Simulation summary

Zn$_{11}$IrZr (No. 12) by DFT-r2SCAN -> interband contribution to ε$_{2}$ at 3 eV 19, interband contribution to ε$_{2}$ at 5 eV 8.3
SiBr2 (C2/c) by r²SCAN+rVV10 -> distance to the convex hull 50 meV per atom, cohesive energy E$_{c}$ 3.28 eV atom⁻¹, mass per unit volume 3.10 g/cm^3
Sn$_{2}$LaS$_{4}$ (No. 63) by r²SCAN+rVV10 -> real relative permittivity (n² − k²) at 633 nm 14, imaginary dielectric function ε$_{2}$(633 nm) 3.5
C4H8AgFN8 (P-1) by r²SCAN+rVV10 -> m$_{h}$* (5° from a*) 2.0 mₑ, hole mass m$_{h}$ at 23° off the b-axis 8.3 mₑ, hole mass along an axis tilted 13° from [011] 9.7 mₑ
ThAs$_{2}$ (No. 62) by DFT-r2SCAN -> nearest-neighbour As–As distance 2.61 angstrom, d$_{NN}$(Th–As) 3.02 angstrom
MoTiCrO$_{6}$ (No. 102) by r²SCAN+U -> average on-site plus induced spin moment μ$_{s}$ per Cr 3 μB, average on-site plus induced spin moment μ$_{s}$ per Mo 1 μB
Ru$_{6}$Mn$_{7}$ (No. 5) by DFT-r2SCAN -> Drude plasma frequency 1.33 eV, square root of the mean-square Fermi velocity 1.16 ×10⁵ m/s, resistivity–mean free path product (ρλ) 36.3 ×10⁻¹⁶ Ω m², smallest intraband plasma frequency 0.99 eV, plasma frequency along the direction where it is highest 1.79 eV, product of resistivity and electron mean free path along the most favourable axis 21.8 ×10⁻¹⁶ Ω m²
BaSrZnWO6 (F-43m) by r²SCAN+SOC -> energy separation of the spin-split valence bands 0.00 meV, magnitude of the conduction-band spin splitting 0.00 meV